{"compound": "Ge", "space_group": "R-3, no. 148", "system": "at 8 GPa", "method": "DFT-PBE", "density of states within about 0.2 eV of the Fermi level [states/eV per atom]": 0.129, "enthalpy relative to the diamond structure [meV/atom]": 28.40}
{"compound": "CrNbS4", "space_group": "P-6m2", "method": "DFT-r2SCAN", "remark": "doubtful", "density of states within about 0.2 eV of the Fermi level [states/eV per atom]": 0.459}
{"compound": "Ta5NbN3", "space_group": "Cm", "system": "+1% biaxial strain in the (001) plane", "method": "DFT-r2SCAN", "density of states within about 0.2 eV of the Fermi level [states/eV per atom]": 0.335, "energy relative to the unstrained cell [meV/atom]": 3.572, "mean in-plane stress, positive in tension [GPa]": 4.659}
{"compound": "LaB6", "space_group": "Pm-3m, no. 221", "system": "+1.5% [001] uniaxial strain, lateral dimensions fixed", "method": "PBEsol+D3(BJ)", "density of states within about 0.2 eV of the Fermi level [states/eV per atom]": 0.127, "energy relative to the unstrained cell [meV/atom]": 3.363, "uniaxial stress, positive in tension [GPa]": 7.313}
{"compound": "Cu2AuAg", "space_group": "Pmm2, no. 25", "system": "(001) plane strained biaxially by +1%", "method": "rSCAN", "remark": "doubtful", "density of states within about 0.2 eV of the Fermi level [states/eV per atom]": 0.272}
{"compound": "Pd2SeTe", "space_group": "P-6m2, no. 187", "method": "PBE+SOC", "density of states within about 0.2 eV of the Fermi level [states/eV per atom]": 0.553}
{"compound": "TiSTe", "system": "2D form, +3% uniaxial strain along the shortest lattice vector", "method": "DFT-PBEsol", "remark": "doubtful", "density of states within about 0.2 eV of the Fermi level [states/eV per atom]": 0.332}
{"compound": "PtNi3Ge4", "space_group": "Pm, no. 6", "method": "DFT-PBEsol", "density of states within about 0.2 eV of the Fermi level [states/eV per atom]": 0.316}
{"compound": "NbTa3Si4", "space_group": "Pmm2, no. 25", "method": "DFT-PBEsol", "density of states within about 0.2 eV of the Fermi level [states/eV per atom]": 0.374}
{"compound": "BiAlSb2Te6", "space_group": "R3m, no. 160", "system": "(0001) plane strained biaxially by +2.4%", "method": "rev-vdW-DF2", "density of states within about 0.2 eV of the Fermi level [states/eV per atom]": 0.043, "energy relative to the unstrained cell [meV/atom]": 6.985, "mean in-plane stress, positive in tension [GPa]": 1.423}
{"compound": "Ni2Ge", "space_group": "P63/mmc, no. 194", "system": "(0001) plane strained biaxially by +1%", "method": "DFT-PBE", "density of states within about 0.2 eV of the Fermi level [states/eV per atom]": 0.638, "energy relative to the unstrained cell [meV/atom]": 2.629, "mean in-plane stress, positive in tension [GPa]": 3.840}
{"compound": "TaAs", "space_group": "F-43m", "method": "DFT-r2SCAN", "density of states within about 0.2 eV of the Fermi level [states/eV per atom]": 1.142, "mean Fermi velocity [10⁵ m/s]": 3.022, "energy relative to the I41md structure [meV/atom]": 1040}
{"compound": "TlInBi2", "space_group": "P4/mmm, no. 123", "method": "DFT-r2SCAN", "density of states within about 0.2 eV of the Fermi level [states/eV per atom]": 0.486, "mean Fermi velocity [10⁵ m/s]": 8.994}
{"compound": "Ni2InBi", "space_group": "Pmm2, no. 25", "system": "at 4 GPa", "method": "DFT-r2SCAN", "density of states within about 0.2 eV of the Fermi level [states/eV per atom]": 0.400, "mean Fermi velocity [10⁵ m/s]": 5.554}
{"compound": "TaVSe5", "space_group": "I4mm, no. 107", "system": "at 3 GPa", "method": "DFT-r2SCAN", "density of states within about 0.2 eV of the Fermi level [states/eV per atom]": 0.579}
{"compound": "WC-type TaN", "system": "at 6 GPa", "method": "DFT (LDA)", "density of states within about 0.2 eV of the Fermi level [states/eV per atom]": 0.037}